Computed values

[PBE with spin-orbit coupling in second variation] I4Lu2MnO2 [P-4m2]: m_orb of the most magnetic atom (PBE) = 0.050 μ_B